First-principles data

| formula | space group | functional | remark | excess enthalpy over a mechanical mixture of Im-3m Ta₅W₃ and Im-3m Ag₅W₃ [meV/atom] |
|---|---|---|---|---|
| rhombohedral Ta₂Ag₃W₃ | #166 | EAM (force field) | doubtful: the cell and its end members may not have kept one structure | 119.4 |